Calculated properties

DFT-r2SCAN gives cubic Ni6La12Ge (Im-3) a mean Bader basin volume V_Bader of La of 28.3 Å3, a mean Bader basin volume V_Bader of Ni of 22.6 Å3 and a mean Bader basin volume V_Bader of Ge of 41.8 Å3.